Crystal	Space group	Method	Remark	Result
Ga₃NiLa	I4mm, tetragonal	LDA (VWN)	-	theoretical VBM–CBM gap 0.0 eV
rock-salt tin antimonide	Fm-3m, cubic	r2SCAN	doubtful	G_H 37.30 GPa; isotropic Young's modulus in the Voigt–Reuss–Hill (VRH) scheme 92.28 GPa; elastic modulus C11 150.1 GPa; elastic modulus C12 12.62 GPa; elastic modulus C44 24.16 GPa; isotropic Poisson ratio (VRH) 0.237